First-principles data

Nb3Zr2SiCN3 [Cm]; r²SCAN (remark: doubtful: it includes the strain energy of another functional's geometry); enthalpy of mixing ΔH_mix from the Cm end members Zr2Nb3C2N3 and Zr2Nb3Si2N3 155.6 meV per atom